DFT results

r²SCAN+D3(BJ)-ATM gives K3Na2AuO2Te [P-4m2] a lowest optical phonon at the zone centre (negative if imaginary) of 42.12 cm⁻¹, a mean electronic relative permittivity of 3.311 and a long-wavelength refractive index (mean over directions) of 1.820.
HSE gives ZnGa3AsTe4 [P1] (lattice fixed to that of ZnIn3AsTe4) a theoretical band gap of 1.2 eV.